Computed values

- CCuFeLa$_{2}$ in P4/mmm, #123: r²SCAN resistivity times mean free path along worst axis 33.2 ×10⁻¹⁶ Ω m²